## silicon, beryllium in an interstitial position, net spin 1 μB at charge +1 and 0 μB at charge 0, in a metastable form at charge 0
r2SCAN results
remark: such values missed their lab check
reorganisation energy λ for q = +1, starting at the q = 0 equilibrium geometry: 0.04 eV
Huang-Rhys parameter for charge state +1, from the relaxed geometry of charge state 0: 1.4
effective phonon energy ħΩ in charge state +1, along the +1/0 configuration coordinate: 26 meV
reorganisation energy λ for q = 0, starting at the q = +1 equilibrium geometry: 0.03 eV
Huang-Rhys parameter for charge state 0, from the relaxed geometry of charge state +1: 1.3
effective phonon energy ħΩ in charge state 0, along the +1/0 configuration coordinate: 24 meV

## monoclinic hafnium oxide, boron in an interstitial position, net spin 1 μB at charge 0 and 0 μB at charge -1
DD-r2SCAN results
remark: one charge is never the lowest (negative U); such values missed their lab check
reorganisation energy λ for q = 0, starting at the q = -1 equilibrium geometry: 1.57 eV
reorganisation energy λ for q = -1, starting at the q = 0 equilibrium geometry: 1.26 eV

## β-silicon nitride, silicon-site scandium, net spin 1 μB at charge 0 and 0 μB at charge -1
DD-r2SCAN results
remark: such values missed their lab check
reorganisation energy λ for q = 0, starting at the q = -1 equilibrium geometry: 0.79 eV
Huang-Rhys parameter for charge state 0, from the relaxed geometry of charge state -1: 11
effective phonon energy ħΩ in charge state 0, along the 0/-1 configuration coordinate: 61 meV
reorganisation energy λ for q = -1, starting at the q = 0 equilibrium geometry: 0.94 eV
Huang-Rhys parameter for charge state -1, from the relaxed geometry of charge state 0: 12
effective phonon energy ħΩ in charge state -1, along the 0/-1 configuration coordinate: 70 meV

## gallium nitride, gallium vacancy defect neighboring gallium-site boron, net spin 3 μB at charge 0 and 2 μB at charge -1, in a metastable form at charge -1
DD-r2SCAN results
remark: the spin is unsure; such values missed their lab check
reorganisation energy λ for q = 0, starting at the q = -1 equilibrium geometry: 0.54 eV
Huang-Rhys parameter for charge state 0, from the relaxed geometry of charge state -1: 13
effective phonon energy ħΩ in charge state 0, along the 0/-1 configuration coordinate: 35 meV
reorganisation energy λ for q = -1, starting at the q = 0 equilibrium geometry: 0.57 eV
Huang-Rhys parameter for charge state -1, from the relaxed geometry of charge state 0: 13
effective phonon energy ħΩ in charge state -1, along the 0/-1 configuration coordinate: 38 meV

## HfZrO4 (space group Pc), vacancy of Zr, net spin 0 μB at charge -2 and 1 μB at charge -3, in a metastable form at charge -3
DD-r2SCAN results
remark: a lower electronic state was found; one charge is never the lowest (negative U); from an extrapolated curve; such values missed their lab check
reorganisation energy λ for q = -3, starting at the q = -2 equilibrium geometry: 4.64 eV

## α-quartz silica (space group P3_221, No. 154), lithium in an interstitial position, net spin 0 μB at charge +1 and 1 μB at charge 0
HSE06 results
remark: one charge is never the lowest (negative U); such values missed their lab check
reorganisation energy λ for q = +1, starting at the q = 0 equilibrium geometry: 3.09 eV
Huang-Rhys parameter for charge state +1, from the relaxed geometry of charge state 0: 82
effective phonon energy ħΩ in charge state +1, along the +1/0 configuration coordinate: 35 meV
effective phonon energy ħΩ in charge state 0, along the +1/0 configuration coordinate: 37 meV
PL band width W(0 K) for hole capture by the 0 state: 0.83 eV

## IGZO (space group P2/m, No. 10), fluorine in an interstitial position, with its cations ordered, net spin 3 μB at charge +2 and 2 μB at charge +1, in a metastable form at charge +1
HISS results
remark: the same atoms are lower as another defect; from an extrapolated curve; such values missed their lab check
reorganisation energy λ for q = +2, starting at the q = +1 equilibrium geometry: 1.24 eV
Huang-Rhys parameter for charge state +2, from the relaxed geometry of charge state +1: 44

## 4H-SiC (space group P63mc), vacancy of C next to a vacancy of C, on the quasi-cubic site of C and the quasi-cubic site of C, net spin 1 μB at charge -1 and 0 μB at charge -2
r2SCAN results
remark: such values missed their lab check
reorganisation energy λ for q = -1, starting at the q = -2 equilibrium geometry: 0.41 eV
Huang-Rhys parameter for charge state -1, from the relaxed geometry of charge state -2: 14
effective phonon energy ħΩ in charge state -1, along the -1/-2 configuration coordinate: 25 meV
reorganisation energy λ for q = -2, starting at the q = -1 equilibrium geometry: 0.36 eV
Huang-Rhys parameter for charge state -2, from the relaxed geometry of charge state -1: 9.2
effective phonon energy ħΩ in charge state -2, along the -1/-2 configuration coordinate: 32 meV

## monoclinic zirconia, zirconium-site chromium, net spin 1 μB at charge +1 and 2 μB at charge 0
HISS results
remark: such values missed their lab check
reorganisation energy λ for q = +1, starting at the q = 0 equilibrium geometry: 1.19 eV
Huang-Rhys parameter for charge state +1, from the relaxed geometry of charge state 0: 29
effective phonon energy ħΩ in charge state +1, along the +1/0 configuration coordinate: 35 meV
reorganisation energy λ for q = 0, starting at the q = +1 equilibrium geometry: 1.45 eV
Huang-Rhys parameter for charge state 0, from the relaxed geometry of charge state +1: 39
effective phonon energy ħΩ in charge state 0, along the +1/0 configuration coordinate: 33 meV

## alpha-alumina, aluminum-site phosphorus, net spin 0 μB at charge 0 and 1 μB at charge -1
HISS results
remark: from an extrapolated curve; such values missed their lab check
reorganisation energy λ for q = -1, starting at the q = 0 equilibrium geometry: 4.28 eV
Huang-Rhys parameter for charge state -1, from the relaxed geometry of charge state 0: 89